Compound & System & Theory & Remark & Core-level O 1s binding energy (from the vacuum level of the adsorbate-free surface, calibrated to one measured line) [eV] & Core-level O 1s binding-energy shift (relative to the substrate's own line) [eV] \\
\hline
amorphous SiO2 with 2.1 OSiMe3 and 2.1 OH per nm² & O atom (in O4Ru; bonded to Ru; one of 2 alike) of reacted RuO4 (turned into CH3O4Ru (with CH3 from the slab, on Si)), 0.69 nm⁻² coverage & HSE06 ΔSCF on r2SCAN+rVV10 geometries & its lab check passed, but had no case like this; one small patch, and a learned potential made the glass; the surface is metastable, as it has a lower form; other products may be lower & 536.64 & -0.90 \\